DFT results

AM05 run on Li2InICl2 [#121] finished: electron effective mass m* = 0.59 mₑ
B3LYP run on InSbF6 [C2/m], -3% uniaxial strain along [100] finished: computed energy band gap = 4.6 eV
PET-OMat-S (machine-learned potential) run on Zr2TiCu3 [P4/mmm] finished: cell volume per atom = 16 A^3/atom
PBEsol+DMFT run on Fe5Al2Si [#69] finished: largest screened d-shell local moment in the paramagnetic phase = 2.050 μ_B, maximum short-time (τ = 0) d-shell moment = 2.418 μ_B
HSE06 run on MnNi3Pt [#107] (remark: not the ground state) finished: magnetization M = 1.3 μB/atom
PET-MAD-S 1.6 (machine-learned potential) run on Sr3Cd2P4 [#12] finished: shear modulus (VRH average) = 31.16 GPa, Young's modulus E in the Hill approximation = 77.68 GPa, VRH Poisson's ratio = 0.247, speed of sound (longitudinal, polycrystalline) = 4.515 km s⁻¹, speed of sound (shear waves, polycrystal) = 2.619 km s⁻¹, Debye temperature from elastic constants = 296.6 K
PBEsol run on MnB2 [P6/mmm] finished: density of states within about 0.4 eV of the Fermi energy = 0.272 states/eV per atom, highest spin moment of any atom = 2.172 μ_B [experiment: ordered moment 2.6 μB (for Mn, 77 K)]
HSE06 run on Fe2Pt [#164] finished: density of states within about 0.2 eV of the Fermi energy = 0.383 states/eV per atom, near-EF spin polarization = -36.16 %, highest spin moment of any atom = 3.491 μ_B
PET-MAD-S 1.6 (machine-learned potential) run on SrYLuF8 [#15] finished: cell volume per atom = 13 A^3/atom
PBEsol run on Rb3KCu2Sb2 [#6], under uniaxial strain of -3.6% in the [100] direction, other dimensions fixed finished: energy relative to the unstrained structure = 4.176 meV atom⁻¹, uniaxial tensile stress (negative in compression) = -1.076 GPa
PBEsol run on ordered Cs1.5Na1.5As [#156] finished: cell volume per atom = 38 A^3/atom
HLE16 run on Ca2Al2Se5 [#164] finished: hole eff. mass (directional harmonic avg.) = 0.865 mₑ
r2SCAN run on Ga7P4Sb3 [R3m], +1.5% biaxial strain in the (11-20) plane finished: energy relative to the unstrained structure = 4.520 meV atom⁻¹, mean biaxial stress (tension positive) = 2.153 GPa
PET-OMat-S (machine-learned potential) run on Tm2PdPtBi2 [#115] finished: c44 = 45.28 GPa, VRH Poisson's ratio = 0.290, speed of sound (longitudinal, polycrystalline) = 3.453 km s⁻¹, speed of sound (shear waves, polycrystal) = 1.878 km s⁻¹, Debye temperature from elastic constants = 213.5 K
BLYP run on Ir7Co [#225] finished: density of states within about 0.2 eV of the Fermi energy = 1.217 states/eV per atom, near-EF spin polarization = 18.20 %, highest spin moment of any atom = 0.801 μ_B
PBEsol run on MgHg2STe2 [#156] finished: formation energy = -0.5 eV atom⁻¹
HSE06 run on CdPtF6 [P-31c], on the lattice of ZnPtF6 finished: computed lowest direct band-gap energy E_dir = 4.660 eV
PBEsol run on In3Al2N2P3 [#160], (0001) in-plane biaxial strain of -2% finished: cell volume per atom = 19 A^3/atom
HSE06 run on SrAg2S2 [#141], uniaxially strained by +0.75% along [100] finished: lattice constant c = 12.79 angstrom, ρ_calc = 4.999 g/cm^3, mean nearest-neighbour (NN) spacing = 2.502 angstrom, smallest first-neighbour distance of sulfur = 2.382 angstrom, longest S–X distance (X = first-shell neighbor) = 2.385 angstrom, mean lateral strain ε_lat = -0.138 %
PET-MAD-S 1.6 (machine-learned potential) run on CsCd4N2As [#123] finished: formation energy = 0.2 eV atom⁻¹
SevenNet-l3i5 (machine-learned potential) run on Cd2Sn3O8 [C2/m] finished: cell volume per atom = 14 A^3/atom
HSE12s run on BaSe6 [C2/c] finished: computed lowest direct band-gap energy E_dir = 0.550 eV
r2SCAN+D4 run on C5H5FBrN [#11], 3 GPa finished: computed lowest direct band-gap energy E_dir = 2.649 eV
PBEsol+D3 run on Kr [#225] (remark: doubtful) finished: hole eff. mass (directional harmonic avg.) = 1.772 mₑ